Computed values

MgCo3O4 in P3m1, no. 156 by DFT-PBEsol -> mass density 4.898 g/cm³, mean nearest-neighbour distance 1.929 Å, lattice constant a 3.176 Å, c-axis lattice parameter 10.29 Å, Co-site bond length averaged over the 4 nearest neighbours 1.939 Å